Simulation summary

We ran B3LYP-D4/C-PCM with 12 explicit outer waters on [SnF<sub>4</sub>(H<sub>2</sub>O)<sub>2</sub>] dissolved in water (octahedral, S = 0) and found that its mean length of the Sn–F bonds is 1.996 Å, its average Sn–O distance to the coordinated water molecules is 2.109 Å, its number of solute–H···OH₂ hydrogen bonds to the outer waters is 4 and its number of H-bonds accepted by the solute from the outer waters is 5.
We ran B3LYP-D4/C-PCM with 12 explicit outer waters on [SnF(OH)<sub>4</sub>(H<sub>2</sub>O)]⁻(aq) (octahedral, S = 0) and found that its mean length of the Sn–F bonds is 2.058 Å, its average Sn–O(hydroxide) bond length is 2.056 Å, its average Sn–O distance to the coordinated water molecules is 2.207 Å, its number of solute–H···OH₂ hydrogen bonds to the outer waters is 5 and its number of H-bonds accepted by the solute from the outer waters is 8.